Simulation summary

Pt2GePb in Pmn21; WC; density of states within about 0.2 eV of the Fermi level: 0.385 states/eV per atom
Cr2Mn2C in P4/mmm; GGA-PBE; density of states within about 0.2 eV of the Fermi level: 1.153 states/eV per atom
MoW2N3 in I4/mmm, under 6 GPa; r²SCAN; density of states within about 0.2 eV of the Fermi level: 0.286 states/eV per atom
AgCu2Sn in R3m, at 8 GPa; PBEsol+D3(BJ); density of states within about 0.2 eV of the Fermi level: 0.212 states/eV per atom
CoNiGeSi in P21; GGA-PBEsol; density of states within about 0.2 eV of the Fermi level: 0.442 states/eV per atom
Ti3Co3Ge2Si in P-62m, biaxially strained by -4.5% in the (0001) plane; LAK; density of states within about 0.2 eV of the Fermi level: 0.460 states/eV per atom; largest spin moment on one atom: 0.005 μB
TaIrCo2 in P4/mmm, [110], [001] shear strain component = +1.12%; GGA-PBEsol; density of states within about 0.2 eV of the Fermi level: 0.823 states/eV per atom; mean Fermi velocity: 3.053 10⁵ m/s; energy relative to the unstrained cell: 1.029 meV/atom; shear stress: 2.318 GPa
Pb3Si in P-4m2, in the Sn3Si lattice; RPBE; density of states within about 0.2 eV of the Fermi level: 0.197 states/eV per atom
CdAg in Pm-3m, in the MgAg lattice; optB88-vdW; density of states within about 0.2 eV of the Fermi level: 0.250 states/eV per atom
TiMoSe2S2 in P-6m2, biaxially strained by -1% in the (0001) plane; r²SCAN; density of states within about 0.2 eV of the Fermi level: 0.134 states/eV per atom
titanium (Ti) in Fm-3m; GGA-PBE; density of states within about 0.2 eV of the Fermi level: 1.629 states/eV per atom; mean Fermi velocity: 3.583 10⁵ m/s
Nb in Im-3m; r²SCAN; density of states within about 0.2 eV of the Fermi level: 1.403 states/eV per atom; mean Fermi velocity: 6.040 10⁵ m/s